LC-ωPBE-D3(BJ)/SMD//B3LYP-D4 with no outer waters predicts that the aqueous conversion of [Cd(C5H7O2)(H2O)5]⁺ (pentagonal bipyramidal, singlet, ligand bound by 2 carbonyl O) to [Cd(C5H7O2)(H2O)4]⁺ (octahedral, singlet, ligand bound by 2 carbonyl O) (balanced by liquid water; ligand, in any protonation state: acetylacetonate) (remark: not checked against measurements) has a standard Gibbs energy change at 25 °C of -26.8 kJ/mol.